Crystal  System  Theory  Remark  Result
bilayer of H-MoSeTe (Se-Mo-Te from the bottom) in AbA AcA stacking  stacking sequence read from the bottom up, capital letters denote anions  LDA  not checked against measurements  total energy relative to the AbA BaB configuration 90.88 meV per unit cell; van der Waals gap (distance between facing atomic planes) 3.900 Å; electrostatic potential jump from the vacuum below to the vacuum above 1299.0 mV
a bilayer of H-WSTe (Te-W-S from the bottom) on H-WSTe (S-W-Te from the bottom) with its upper layer shifted 5/6 of the cell's long diagonal from AbA AcA stacking  sites lettered from the bottom, anions in capitals, AbA BaB is at 1/3  r2SCAN+rVV10  not checked against measurements  total energy relative to the AbA BaB configuration 59.93 meV per unit cell; van der Waals gap (distance between facing atomic planes) 4.059 Å